* triclinic NaSeO₄ in P1̄, no. 2: r2SCAN meta-GGA V/N 14 Å^3/atom
* monoclinic Se₂F in C2/m, no. 12: rev-vdW-DF2 (remark: doubtful: the smearing may have much effect on the result) G_VRH 11.74 GPa, Young's modulus (Voigt–Reuss–Hill average) 30.75 GPa
* orthorhombic HfSiGe₂ in Amm2, no. 38: M06-SX theoretical band gap 0.0 eV
* rhombohedral CdGd₃O in R3̄m, no. 166, uniaxial strain ∥ [0001]: -3%: HISS magnetic moment per atom 0.0 μB/atom
* C6H14N4O6 in P21/c, +1.5% biaxial strain in the (100) plane: rVV10 (remark: doubtful) harmonic average of the effective mass of holes over crystal directions 5.542 m0
* tetragonal La₂Ti₂O₅Se₂ in I4/mmm, no. 139: DFT (PBEsol) (remark: doubtful: the gap is so narrow that the bands may be crossed or inverted) theoretical direct gap E_g,dir 0.128 eV
* rhombohedral MgSn₂Sb₂ in R3̄m, no. 166, at the lattice parameters of MgSn₂As₂: r2SCAN meta-GGA average distance from each atom to its closest neighbor 2.851 Å, mean distance d_avg of the 6 nearest atoms from the Sb site 2.857 Å
* cubic PtN₂ in Pa3̄, no. 205, uniaxial strain ∥ [001]: +1.5%: vdW-DF-cx average electron effective mass 0.57 m0
* tetragonal NbMoCo₆ in P4/mmm, no. 123: r2SCAN meta-GGA V/N 12 Å^3/atom
* tetragonal Sr₂TaNbN₂O₄ in P4cc, no. 103, P = 5 GPa: HSE06 hybrid DFT theoretical direct gap E_g,dir 2.620 eV
* Hf4N in Cmce, at 2.5 GPa: DFT (PBEsol) theoretical band gap 0.0 eV
* tetragonal Zr₂Pd₂InBi in I4̄2d, no. 122: DFT (PBEsol) enthalpy of formation -0.6 eV/atom
* V2MoS4Se2 in P-6m2, on the lattice of W2MoS4Se2: rev-vdW-DF2 DOS near E_F (about ±0.2 eV) 0.458 states/eV per atom, spin polarisation in the vicinity of the Fermi level -40.17 %, largest local magnetic moment (spin contribution) 0.744 Bohr magnetons
* monoclinic MgNiPt₃S₅O₃ in Cm, no. 8: PET-OMat-S (machine-learned potential) lowest ω_opt(Γ) (< 0 if imaginary) 106.3 cm-1
* trigonal InAl₃N₃As in P3m1, no. 156: r2SCAN meta-GGA density ρ 4.547 g cm⁻³, average distance from each atom to its closest neighbor 1.996 Å, lattice constant a 3.396 Å, lattice parameter c 11.44 Å, mean distance d_avg of the 4 nearest atoms from the N site 2.038 Å
* rhombohedral CrOsCo₄Al₂ in R3̄m, no. 166: PET-OMat-S (machine-learned potential) (remark: without LO-TO splitting) highest optical phonon frequency at Γ 332 cm-1